Sn3PbS3Se in Cm by PET-OMat-S (machine-learned potential) -> volume per atom 26.4 Å3/atom